Simulation summary

compound; symmetry; system; functional; remark; result
WRhPt; Imm2; -; TM; -; "mean density of states in a window of roughly ±0.2 eV centred on EF 0.580 states/eV per atom; avg. Fermi velocity vF 5.750 10⁵ m/s"
Rh3Cu7; C2/m; -; WC; -; mean density of states in a window of roughly ±0.2 eV centred on EF 0.945 states/eV per atom
tin ditelluride (SnTe2); R-3m; nanosheet, 1-layer slab; r2SCAN+D3(BJ); doubtful: this method may have relaxed the cell to another structure than the given one; mean density of states in a window of roughly ±0.2 eV centred on EF 0.327 states/eV per atom
(110)-oriented CaMg2Y3 surface; P4/mmm; film 7.9 angstroms in thickness; HSE06; -; mean density of states in a window of roughly ±0.2 eV centred on EF 0.774 states/eV per atom
(110)-oriented Sc4Zr5 surface; I4/mmm; film 6.7 angstroms in thickness; PBEsol; -; mean density of states in a window of roughly ±0.2 eV centred on EF 1.753 states/eV per atom
LaAuIn; -; (001) film, about 12 Å thick (on the ordered crystal's own axes), with Sr for the outermost La; PBEsol; -; mean density of states in a window of roughly ±0.2 eV centred on EF 0.735 states/eV per atom
(101)-oriented VMo4Ir5 surface; P4/mmm; film 10.8 angstroms in thickness; HISS; -; mean density of states in a window of roughly ±0.2 eV centred on EF 0.568 states/eV per atom
(100)-oriented SrRh2Sn2 surface; P4/nmm; film 9.0 angstroms in thickness; PBEsol; -; mean density of states in a window of roughly ±0.2 eV centred on EF 0.613 states/eV per atom